CH + CH dissociation channel of the isolated C₂H₂ molecule, parent molecule: acetylene | r2SCAN-D4//ωB97X-D3(BJ) (remark: not checked against measurements) | bond dissociation energy at 0 K: 10.00 eV
otherwise hydrogen-terminated Si(110) surface, reaction Si2H6(g) → Si2H5* + H* (dissociative adsorption) at two bonded surface atoms (bare Si and bare Si), 1.25 nm² cell | transition-state theory on HSE06-D3(BJ)//r2SCAN+rVV10 with a CCSD(T) cluster correction (remark: r2SCAN+rVV10 missed its lab check on barriers) | log10 of the rate of crossing the barrier in s⁻¹ (from the gas at 1 Torr, per free site, 400 °C): 1.7 | log10 of the rate of crossing the barrier in s⁻¹ (from the gas at 1 Torr, per free site, 600 °C): 1.7 | log10 of the rate of crossing the barrier in s⁻¹ (from the gas at 1 Torr, per free site, 800 °C): 1.7 | log10 of the rate of crossing the barrier in s⁻¹ (from the gas at 1 Torr, per free site, 1000 °C): 1.8 | log10 of the rate constant of crossing the barrier in s⁻¹ (from the adsorbed state, 400 °C): 9.3 | log10 of the rate constant of crossing the barrier in s⁻¹ (from the adsorbed state, 600 °C): 9.9